DFT results

When the reaction AlCl2* → AlCl* + Cl* on Mo(110) is calculated with harmonic transition-state theory on r2SCAN+rVV10//rev-vdW-DF2 (remark: the same calculation in rev-vdW-DF2 missed its lab check on barriers), the log10(k$_f$/s⁻¹) at 200 °C is 12.1, the log10(k$_f$/s⁻¹) at 300 °C is 12.1, the log10(k$_f$/s⁻¹) at 400 °C is 12.2 and the log10 of the reverse rate coefficient in s⁻¹ per surface site at 300 °C, for unit coverages of the reacting species is 5.6.
When the reaction CCHCHCHCC* → CCHCCHCC* + H* on Ru(10-15) is calculated with harmonic transition-state theory on r2SCAN+rVV10//rev-vdW-DF2 (remark: the same calculation in rev-vdW-DF2 missed its lab check on barriers; the barrier may be far too high, as the path may not begin at the reactant's lowest pose), the log10(k$_f$/s⁻¹) at 200 °C is -0.4, the log10(k$_f$/s⁻¹) at 300 °C is 2.0, the log10(k$_f$/s⁻¹) at 400 °C is 3.7 and the log10 of the reverse rate coefficient in s⁻¹ per surface site at 300 °C, for unit coverages of the reacting species is 3.8.
We ran harmonic transition-state theory on optB88-vdW//rev-vdW-DF2 on the loss of one H atom from adsorbed CH$_2$CNHCH to the Rh(111) surface, leaving CH$_2$CNHC* and H* (remark: the same calculation in rev-vdW-DF2 missed its lab check on barriers) and found that its log10(k$_f$/s⁻¹) at 200 °C is 4.9, its log10(k$_f$/s⁻¹) at 300 °C is 6.3, its log10(k$_f$/s⁻¹) at 400 °C is 7.4 and its log10 of the reverse rate coefficient in s⁻¹ per surface site at 300 °C, for unit coverages of the reacting species is 7.5.
We ran harmonic transition-state theory on r2SCAN+rVV10//rev-vdW-DF2 on the dissociation of adsorbed NH$_3$ into adsorbed NH$_2$ and H on the Ir(111) surface precovered with 1.2 MeCp ligands per nm² (surface cell area 1.61 nm²) (remark: the same calculation in rev-vdW-DF2 missed its lab check on clean surfaces' barriers) and found that its log10(k$_f$/s⁻¹) at 200 °C is 0.5, its log10(k$_f$/s⁻¹) at 300 °C is 2.6, its log10(k$_f$/s⁻¹) at 400 °C is 4.1 and its log10 of the reverse rate coefficient in s⁻¹ per surface site at 300 °C, for unit coverages of the reacting species is 5.4.